Computed values

At the HSE06 level, PtAu3 (space group C2/m) (remark: without LO-TO splitting) shows a highest phonon wavenumber at q = 0 (without LO–TO splitting) of 160 1/cm. At the HSE06 level, YPd2Ga (space group P63/mmc) (at 9 GPa) (remark: without LO-TO splitting) shows a highest phonon wavenumber at q = 0 (without LO–TO splitting) of 216 1/cm. At the PBEsol level, NiTe2 (space group Pa-3) (remark: without LO-TO splitting) shows a highest phonon wavenumber at q = 0 (without LO–TO splitting) of 192 1/cm. According to MACE-MPA-0 (machine-learned potential), Co7Ag (space group Fm-3m) (remark: without LO-TO splitting) has a highest phonon wavenumber at q = 0 (without LO–TO splitting) of 275 1/cm. At the Stillinger-Weber (force field) level, ordered ZnSe0.5Te0.5 (space group P3m1) (remark: without LO-TO splitting) shows a highest phonon wavenumber at q = 0 (without LO–TO splitting) of 314 1/cm. According to r2SCAN+D3(BJ), W2MoS6 (space group Cm) (biaxially strained by -1.2% in the (001) plane) (remark: without LO-TO splitting) has a highest phonon wavenumber at q = 0 (without LO–TO splitting) of 458 1/cm. According to PBEsol, antiperovskite Sc3InN (space group Pm-3m) (remark: without LO-TO splitting) has a highest phonon wavenumber at q = 0 (without LO–TO splitting) of 489 1/cm. According to PBEsol, WZrTi2N4 (space group Pmm2) (remark: without LO-TO splitting) has a highest phonon wavenumber at q = 0 (without LO–TO splitting) of 691 1/cm. According to PBEsol, ordered Cs0.5Na0.5Br (space group R-3m) (at 3 GPa) (remark: without LO-TO splitting) has a highest phonon wavenumber at q = 0 (without LO–TO splitting) of 179 1/cm. At the MACE-MPA-0+D3(BJ) (machine-learned potential) level, InTe (space group C2/m) (at the lattice parameters of InSe) (remark: without LO-TO splitting) shows a highest phonon wavenumber at q = 0 (without LO–TO splitting) of 217 1/cm. At the r2SCAN level, Li6YLuAs4 (space group C2/m) (+3% (100) biaxial strain, out-of-plane dimension fixed) (remark: without LO-TO splitting) shows a highest phonon wavenumber at q = 0 (without LO–TO splitting) of 431 1/cm. At the PBEsol level, Ca2Na2SeTeF2 (space group P4mm) (remark: without LO-TO splitting) shows a highest phonon wavenumber at q = 0 (without LO–TO splitting) of 317 1/cm.